First-principles data

[ωB97M-V//r²SCAN+rVV10] clean amorphous HfO2 surface, reaction Hf(HCOO)3* + HCOOH(g) → Hf(HCOO)4* + H* (on O) at a top Hf atom (originally bonded to 5 O), 1.19 nm² cell (remark: not checked against measurements; a state may be metastable; one patch of a glass that a learned potential made): reaction energy of ligand uptake = -1.13 eV
[rev-vdW-DF2//r²SCAN+rVV10] amorphous Al2O3 (7.2 F nm⁻²), reaction Al(C2H5)* + F* + C2H6(g) → Al(C2H5)2* + HF(g) at a top Al atom (originally bonded to 2 O and 2 F), 1.11 nm² cell (remark: not checked against measurements; a state may be metastable; one patch of a glass that a learned potential made; the surface is metastable, as it has a lower form): reaction energy of ligand uptake = 2.30 eV
[RPBE//r²SCAN+rVV10] α-AlF3(01-12) at the pentacoordinated surface site, reaction Al* + pyridine(g) → Al(py)* (py = pyridine) at a top Al atom (originally bonded to 5 F), 1.92 nm² cell (remark: not checked against measurements): reaction energy of ligand uptake = -1.04 eV